Calculated properties

compound, space group, case, functional, remark, result
polar orthorhombic hafnium oxide, Pca21, "(N_O–H_i) defect complex, charge +1, spin 1/2, on the O site with 3 Hf at a mean 2.10 Å, about C1 symmetry, nucleus: Hf with 6 O at 2.03 to 2.25 Å and 1 N at 2.22 Å, 2.22 Å from the atom with the most spin", PBEsol on HSE06 geometries, this charge is never the stable one; the electron may be partly the host's own, spin-up minus spin-down electron count in the atom's Voronoi cell -0.004 electrons
diamond cubic silicon, -, "(Sn_Si–Te_Si) defect complex, charge +1, spin 1/2, about C3v symmetry, nucleus: Si with 4 Si at 2.35 to 2.36 Å, 3.62 Å from the atom with the most spin, mean of 6 alike", HSE06, probably depends on the cell's size, spin-up minus spin-down electron count in the atom's Voronoi cell 0.010 electrons; PAW-sphere s spin population of the atom 0.001 electrons; integrated d spin density inside the atomic PAW sphere 0.001 electrons
4H-silicon carbide, -, "(P_C–Ti_Si) defect complex, 4H polytype, charge 0, spin 1/2, on the quasi-cubic site of C and the quasi-cubic site of Si, about Cs symmetry, nucleus: Ti with 4 C at 1.97 to 2.40 Å, 1 P at 2.36 Å and 1 Si at 2.63 Å, part of the defect and with the most spin", PBEsol on HSE06 geometries, not fully relaxed, spin-up minus spin-down electron count in the atom's Voronoi cell 0.535 electrons
anatase titanium dioxide, I41/amd, "Mn_Ti center, charge +1, spin 2, about Cs symmetry, nucleus: Mn with 6 O at 1.84 to 1.94 Å, part of the defect and with the most spin", r2SCAN on HSE06 geometries, "a lower, rearranged state exists; a state with opposed spins is lower; the ground state is unsure", spin-up minus spin-down electron count in the atom's Voronoi cell 2.715 electrons
monoclinic zirconia, -, "Se_O center, charge -1, spin 1/2, on the O site with 3 Zr at a mean 2.09 Å, about C1 symmetry, nucleus: Se with 4 Zr at 2.48 to 2.96 Å and 3 O at 2.68 to 2.79 Å, part of the defect, 2.49 Å from the atom with the most spin", HSE06, -, spin-up minus spin-down electron count in the atom's Voronoi cell 0.010 electrons; PAW-sphere s spin population of the atom -0.001 electrons; integrated p spin density inside the atomic PAW sphere -0.006 electrons; integrated d spin density inside the atomic PAW sphere 0.004 electrons
HZO (HfZrO4), Pc, "(Sr_Hf–W_Hf) defect complex, polar orthorhombic phase, Hf and Zr in alternate (001) planes, charge -2, spin 1, about C1 symmetry, nucleus: Zr with 7 O at 2.04 to 2.25 Å, 3.43 Å from the atom with the most spin", r2SCAN on HSE06 geometries, -, spin-up minus spin-down electron count in the atom's Voronoi cell 0.007 electrons
cubic diamond (carbon), -, "Co_C center, charge -1, spin 1, about C3v symmetry, nucleus: C with 3 C at 1.49 to 1.52 Å and 1 Co at 1.76 Å, 1.76 Å from the atom with the most spin, mean of 3 alike", r2SCAN on HSE06 geometries, -, spin-up minus spin-down electron count in the atom's Voronoi cell 0.164 electrons
β-silicon nitride, -, "Rh_Si center, charge -1, spin 1, about C1 symmetry, nucleus: Si with 4 N at 1.66 to 1.76 Å, 2.91 Å from the atom with the most spin", r2SCAN on HSE06 geometries, -, spin-up minus spin-down electron count in the atom's Voronoi cell 0.018 electrons
hafnium silicate (HfSiO4), I41/amd, "(B_Si–P_Si) defect complex, charge +1, spin 1/2, about Cs symmetry, nucleus: Si with 4 O at 1.62 to 1.63 Å, 3.22 Å from the atom with the most spin", HSE06, -, spin-up minus spin-down electron count in the atom's Voronoi cell 0.000 electrons
hexagonal lanthanum oxide, P-3m1, "(Ge_La–O_i) defect complex, charge 0, spin 1/2, about C1 symmetry, nucleus: La with 7 O at 2.37 to 2.67 Å, 2.63 Å from the atom with the most spin", r2SCAN on HSE06 geometries, this charge is never the stable one, spin-up minus spin-down electron count in the atom's Voronoi cell -0.002 electrons
cubic gallium arsenide, -, "(Ga_As–N_As) defect complex, charge +1, spin 1/2, about C1 symmetry, nucleus: As with 4 Ga at 2.44 to 2.46 Å, 4.06 Å from the atom with the most spin", DD-PBE0 on HSE06 geometries, -, spin-up minus spin-down electron count in the atom's Voronoi cell 0.034 electrons
α-quartz silica, -, "(Hf_Si–N_O) defect complex, charge +2, spin 1/2, about C1 symmetry, nucleus: Hf with 5 O at 1.87 to 2.47 Å and 1 N at 2.15 Å, part of the defect, 2.15 Å from the atom with the most spin", PBEsol on HSE06 geometries, -, spin-up minus spin-down electron count in the atom's Voronoi cell 0.010 electrons